orthorhombic Cu$_3$LaSr$_2$O$_7$ [Pmmm] by r²SCAN => volumetric mass density 6.07 g/cm3, decomposition energy ΔE$_d$ (compound minus competing phases) 29 meV atom⁻¹, cohesive energy (E$_{coh}$) 5.04 eV/atom, total DOS at the Fermi energy 0.19 per eV per atom
orthorhombic InTlO$_2$ [Ima2] by r²SCAN => volumetric mass density 7.85 g/cm3, decomposition energy ΔE$_d$ (compound minus competing phases) 122 meV atom⁻¹, cohesive energy (E$_{coh}$) 3.83 eV/atom
trigonal BiNiCoZr$_2$BaSb$_2$ [P3m1] by r²SCAN => volumetric mass density 7.59 g/cm3, decomposition energy ΔE$_d$ (compound minus competing phases) 23 meV atom⁻¹, cohesive energy (E$_{coh}$) 4.58 eV/atom
monoclinic Ni$_4$CuO$_5$ [C2/m] by r2SCAN+U => volumetric mass density 6.81 g/cm3